* SSb2Sc3 (Immm): HSE06 (remark: without LO-TO splitting) highest Γ-point phonon frequency 275 cm⁻¹